Calculated properties

r2SCAN meta-GGA gives a (101) slab of Sr$_{3}$BCNCl$_{2}$ in Pnma (half a plane of Sr termination above C, half a plane of Sr and Cl, from the bulk band edges) a CBM depth below vacuum of 0.86 eV.

HSE06 hybrid DFT predicts that the (100) surface of Ba2LaAlSe5 in Cmc21 (ending in Ba2LaAlSe5 over Ba2LaAlSe5, from the bulk band edges) has a CBM depth below vacuum of 2.80 eV.

HSE06 hybrid DFT gives a (100) slab of Tl$_{2}$TiO$_{3}$ in Pnma (O termination above TlO, from the bulk band edges) a CBM depth below vacuum of 2.49 eV.

r²SCAN+rVV10 gives the (110) surface of Ag2InAlTe4 in I-4 (ending in AgAlTe2 over Te, from the bulk band edges) a CBM depth below vacuum of 4.26 eV.

HSE06 hybrid DFT predicts that the (110) surface of Sr2MnTiO6 in Fm-3m (ending in half a plane of O over Sr2MnTiO2, from the bulk band edges) has a CBM depth below vacuum of 4.54 eV.

HSE06 hybrid DFT predicts that a (001) slab of Sc$_{2}$V$_{3}$O$_{8}$ in P-1 (Sc termination above 2 O, from the bulk band edges) has a CBM depth below vacuum of 0.64 eV.

HSE06 hybrid DFT predicts that a (11-1) slab of CuGaSeS in Cc (Cu termination above S and Cu, from the bulk band edges) has a CBM depth below vacuum of 3.90 eV.

HSE06 hybrid DFT predicts that a (110) slab of CuHg$_{2}$AlTe$_{4}$ in Pmn2$_{1}$ (CuTe termination above HgTe, from the bulk band edges) has a CBM depth below vacuum of 4.20 eV.

HSE06 hybrid DFT gives the (110) surface of Cu2CdGeTeSe3 in Cm (ending in half a plane of Te over Cu, from the bulk band edges) a CBM depth below vacuum of 4.83 eV.

r2SCAN meta-GGA predicts that a (11-1) slab of two-layer pseudowollastonite (CaSiO$_{3}$) (Ca termination above O, SiO, O and Ca, from the bulk band edges) has a CBM depth below vacuum of 1.64 eV.

HSE06 hybrid DFT gives a (001) slab of Bi$_{2}$TeO$_{6}$ in Cmce (half a plane of O termination above O, from the bulk band edges) a CBM depth below vacuum of 4.97 eV.

HSE06 hybrid DFT predicts that the (001) surface of VF5 in Pnma (ending in F over F and 2 F, from the bulk band edges) has a CBM depth below vacuum of 6.97 eV.

r2SCAN meta-GGA gives a (110) slab of Ag$_{4}$P$_{2}$S$_{7}$ in C2/c (S termination above Ag and 2 S, from the bulk band edges) a CBM depth below vacuum of 3.82 eV.

Experiment gives CdS (wurtzite, P63mc) an electron affinity of 4.73 eV. HSE06 hybrid DFT predicts that a (21-30) slab of CdS in P6$_{3}$mc (CdS termination above CdS, from the bulk band edges) has a CBM depth below vacuum of 4.61 eV.

HSE06 hybrid DFT gives a (71-1) slab of Al$_{4}$TiO$_{8}$ in C2/m (Al$_{4}$TiO$_{8}$ termination above Al$_{4}$TiO$_{8}$, from the bulk band edges) a CBM depth below vacuum of 4.58 eV.

HSE06 hybrid DFT gives a (100) slab of RbCdBr$_{3}$ in Pnma (Br termination above Rb, from the bulk band edges) a CBM depth below vacuum of 3.27 eV.

HSE06 hybrid DFT gives the (101) surface of Al2BiAs in I-42d (ending in half a plane of Bi over Al, from the bulk band edges) a CBM depth below vacuum of 3.47 eV.

HSE06 hybrid DFT gives the (010) surface of RbFeS2 in Immm (ending in S over Rb2Fe2S2, from the bulk band edges) a CBM depth below vacuum of 3.31 eV.

HSE06 hybrid DFT predicts that the (11-1) surface of CaNiH3BP2O10 in C2/c (ending in O over H (out of HO) and BO2, from the bulk band edges) has a CBM depth below vacuum of 1.61 eV.

HSE06 hybrid DFT predicts that a (311) slab of VRuAs in F-43m (Ru termination above As, from the bulk band edges) has a CBM depth below vacuum of 3.29 eV.

HSE06 hybrid DFT predicts that a (10-14) slab of MgZnTeSe in R3m (Mg termination above TeSe, from the bulk band edges) has a CBM depth below vacuum of 3.25 eV.

HSE06 hybrid DFT gives a (0001) slab of InIrSe$_{3}$ in R-3 (3 Se termination above Ir, from the bulk band edges) a CBM depth below vacuum of 5.58 eV.

HSE06 hybrid DFT predicts that the (20-1) surface of LiDyP4O12 in C2/c (ending in O over O and P, from the bulk band edges) (remark: 4f levels left out) has a CBM depth below vacuum of 3.02 eV.

r²SCAN+rVV10 predicts that a (0001) slab of PtSe$_{2}$ in R-3m (Se termination above Pt, from the bulk band edges) has a CBM depth below vacuum of 4.86 eV.